Computed values

crystal; symmetry; system; functional; lowest Γ-point phonon frequency excluding acoustic modes (imaginary reported as negative) [1/cm]
intermetallic TiIrPtAu; Pmmm, #47; in the unit cell of TiIrPtNi; PBEsol; 139.0